Simulation summary

monoclinic Ba<sub>7</sub>Cu<sub>5</sub> [C2/m, #12] by anisotropic Eliashberg theory in r2SCAN => anisotropic Eliashberg T<sub>c</sub> (r2SCAN, with any spin-orbit correction) 0.5 K
orthorhombic Y<sub>2</sub>CuSe [Cmcm, #63] by anisotropic Eliashberg theory in r2SCAN => anisotropic Eliashberg T<sub>c</sub> (r2SCAN, with any spin-orbit correction) 0.0 K
cubic Sc<sub>2</sub>RhIn [Fm-3m, #225], spin-orbit: if heavy by anisotropic Eliashberg theory in r2SCAN => anisotropic Eliashberg T<sub>c</sub> (r2SCAN, with any spin-orbit correction) 2.8 K
tetragonal CaRuB [P4/nmm, #129] by anisotropic Eliashberg theory in r2SCAN => anisotropic Eliashberg T<sub>c</sub> (r2SCAN, with any spin-orbit correction) 0.5 K
tetragonal Nb<sub>2</sub>Ge [I4/mcm, #140], spin-orbit: if heavy by anisotropic Eliashberg theory in r2SCAN => anisotropic Eliashberg T<sub>c</sub> (r2SCAN, with any spin-orbit correction) 6.5 K
cubic ZrTi<sub>3</sub>N<sub>4</sub> [Pm-3m, #221] by anisotropic Eliashberg theory in r2SCAN => anisotropic Eliashberg T<sub>c</sub> (r2SCAN, with any spin-orbit correction) 15.4 K
Sr2Pd7ZnP3 [I-4m2] by anisotropic Eliashberg theory in r2SCAN => anisotropic Eliashberg T<sub>c</sub> (r2SCAN, with any spin-orbit correction) 0.1 K
monoclinic Li<sub>3</sub>ZnAl<sub>2</sub> [P2<sub>1</sub>/m, #11] by anisotropic Eliashberg theory in r2SCAN => anisotropic Eliashberg T<sub>c</sub> (r2SCAN, with any spin-orbit correction) 0.0 K
Ti2AlN [P63/mmc] by anisotropic Eliashberg theory in r2SCAN => anisotropic Eliashberg T<sub>c</sub> (r2SCAN, with any spin-orbit correction) 0.0 K
orthorhombic Er<sub>5</sub>As<sub>4</sub>Se [Immm, #71] by anisotropic Eliashberg theory in r2SCAN => anisotropic Eliashberg T<sub>c</sub> (r2SCAN, with any spin-orbit correction) 0.0 K
hexagonal HoPdZn [P-62m, #189] by anisotropic Eliashberg theory in r2SCAN => anisotropic Eliashberg T<sub>c</sub> (r2SCAN, with any spin-orbit correction) 2.3 K
hexagonal YMgIn [P6<sub>3</sub>/mmc, #194] by anisotropic Eliashberg theory in r2SCAN => anisotropic Eliashberg T<sub>c</sub> (r2SCAN, with any spin-orbit correction) 0.0 K
Sr8PdN4 [R-3m] by anisotropic Eliashberg theory in r2SCAN => anisotropic Eliashberg T<sub>c</sub> (r2SCAN, with any spin-orbit correction) 0.0 K
C16 Zr<sub>2</sub>Ni [I4/mcm, #140], spin-orbit: if heavy by anisotropic Eliashberg theory in r2SCAN => anisotropic Eliashberg T<sub>c</sub> (r2SCAN, with any spin-orbit correction) 5.2 K
Ca2Ag5 [Ibam] by anisotropic Eliashberg theory in r2SCAN => anisotropic Eliashberg T<sub>c</sub> (r2SCAN, with any spin-orbit correction) 0.0 K
tetragonal Sc<sub>4</sub>ZrN<sub>5</sub> [I4/mmm, #139] by anisotropic Eliashberg theory in r2SCAN => anisotropic Eliashberg T<sub>c</sub> (r2SCAN, with any spin-orbit correction) 2.0 K